## InCo3BiS2 (space group R-3m, rhombohedral)
PBE results
computed E_g: 0.00 eV

## Ti2O3 (space group R-3m), at 6 GPa
B3PW91 results
remark: doubtful: the step to a band edge, which was taken from another method's bands, may not hold here
computed E_g: 2.23 eV
experiment: Ti2O3 (corundum) at ambient pressure: band gap 0.1 eV (approximate, low-temperature semiconducting phase)

## ScGaSb2 (space group P3m1)
SCAN results
computed E_g: 0.62 eV

## 51R-silicon carbide, uniaxial [0001] strain of +1.5%, laterally clamped
r2SCAN+rVV10 results
computed E_g: 2.27 eV
experiment: unstrained SiC (4H, P63mc): band gap 3.26 eV (below 5 K)